Simulation summary

- Pt$_2$NiCuAl$_6$ (space group P3m1): LDA (remark: doubtful: it includes the strain energy of another functional's geometry) formation energy from the elements -0.70 eV/atom